Calculated properties

Sr4ON(111) surface [P2/m, #10]; PET-MAD, on structures that it relaxed and DFT didn't (remark: on (111), N next to Sr, H to N and Sr); barrier to splitting adsorbed NH3 by a learned potential, which relaxed the structures 0.34 eV; transition-state energy for splitting NH3 by a learned potential, which relaxed the structures -0.31 eV
SnK4O(311) surface [F-43m, #216]; PET-MAD, on structures that it relaxed and DFT didn't (remark: on the second side of (311), N next to K, H to K and O); barrier to splitting adsorbed NH3 by a learned potential, which relaxed the structures 0.01 eV; transition-state energy for splitting NH3 by a learned potential, which relaxed the structures -0.63 eV